{"compound": "pair of neutral As and Y atoms in vacuum", "system": "lowest state found, classical two-body scattering using the repulsive portion of V(R), COM collision energy", "method": "scalar-relativistic r²SCAN", "remark": "not checked against measurements", "momentum-transfer cross section (at 100 eV) [Å²]": 4.55, "momentum-transfer cross section (at 300 eV) [Å²]": 2.77, "momentum-transfer cross section (at 1000 eV) [Å²]": 1.47, "momentum-transfer cross section (at 3000 eV) [Å²]": 0.780}
{"compound": "CoCp2 adsorbed on TiN(111), with a full layer of O in the places of the next N, and H on one O in three", "system": "coverage 1.08 per nm², intact", "method": "r²SCAN+rVV10", "remark": "an idealized termination", "net Bader charge on the adsorbate [e]": 0.21, "work function change on adsorption [eV]": -0.82, "magnitude of the adsorbate's Hirshfeld spin moment [μB]": 0.79}